DFT results

## a-Si2N2O, reaction Si-N + CH3OH → Si-OCH3 + H-N of one molecule with one Si-N bond, cleavage of one typical 1.75 Å bond between the attacked Si (bonded to 1 O, 3 N) and N (bonded to 3 Si, at 87° and 134° to the cleaved bond)
r2SCAN+rVV10 results
remark: barely checked against measurements; a learned potential made the glass; other bonds change too; probably about 0.2 eV too low, to judge by coupled cluster on molecules; includes the molecule's move from another atom, where it may react more easily; the attacked bond doesn't fully break
activation barrier (from the molecule's lowest state beside the bond): 3.52 eV

## out-diffusion of N toward the Si/Ti-terminated C54 TiSi2(131) surface, axes a < b < c, the most weakly bound atom of an adsorbed layer of 9.5 N atoms/nm² (7 per cell), with the others left on the surface, from its most stable site 2.15 to 4.3 Å deep to that up to 2.15 Å deep
rev-vdW-DF2 results
remark: not checked against measurements; the layer reconstructs the surface, and other reconstructions may be lower; not the effective barrier, as the route passes a lower minimum that would trap the atom
energy of the saddle point relative to the starting site (without zero-point energy): 0.13 eV